Calculated properties

According to r²SCAN+rVV10, PtSe2(0001) on a NaInSe2(11-20) substrate has a minimum interfacial distance of 3.00 angstrom and an interfacial dipole shift of 0.306 eV. According to HSE06 with spin-orbit coupling where it matters, at 300 K, wurtzite CdTe (P63mc) has a HSE06 density-of-states hole mass m_dh of 0.57 m_0. According to r²SCAN+rVV10, Pnma PtSi(101) on I4/mmm Ba2ZrS4(110) has a minimum interfacial distance of 2.26 angstrom and an interfacial dipole shift of 0.578 eV. At the r²SCAN+rVV10 with HSE06 band edges level, CuAu(101) in contact with rhombohedral perovskite-type LaAlO3(11−20) shows an n-SBH of 1.84 eV. At the HSE06 with r²SCAN's spin-orbit shift level, Mo0.75W0.25Se2 on SnSe2 shows a calculated band gap E_g of SnSe2 of 1.45 eV and a calculated band gap E_g of Mo0.75W0.25Se2 of 1.78 eV. According to r²SCAN+rVV10, tetragonal BaTiO3(100) on a PbTe(100) substrate has a work of separation W_sep of 0.560 J m⁻², a minimum interfacial distance of 2.41 angstrom and an interfacial dipole shift of -0.113 eV. According to r²SCAN+rVV10 with HSE06 band edges, R-3m NaErS2(10-14) on Fd-3m Si(100), fit 4 (remark: 4f levels left out) has a hole barrier from NaErS2 into Si of -2.16 eV and an electron barrier from Si into NaErS2 of -0.136 eV. According to r²SCAN+rVV10 with HSE06 band edges, t-ZrO2(001) contacted by TaNi2(001) (remark: this method failed a lab check: a barrier's change between two metals on one substrate) has an n-SBH of 1.48 eV and a p-SBH of 4.21 eV. At the r²SCAN+rVV10 level, PdCoO2(01-12) on an InSb(100) substrate shows a minimum interfacial distance of 2.33 angstrom and an interfacial dipole shift of 0.764 eV. At the r²SCAN+rVV10 level, Ag(111) on a BaAu2O4(110) substrate shows a minimum interfacial distance of 2.15 angstrom and an interfacial dipole shift of -0.886 eV. At the HSE06 with spin-orbit coupling where it matters, over all directions level, BiGaO3 (Pcca) shows a m_e* of 0.40 m_0. At the r²SCAN+rVV10 level, CaZn2P2(0001) on a GaAs(111)A substrate, fit 2 shows a work of separation W_sep of 0.952 J m⁻², a minimum interfacial distance of 2.56 angstrom and an interfacial dipole shift of 0.0964 eV.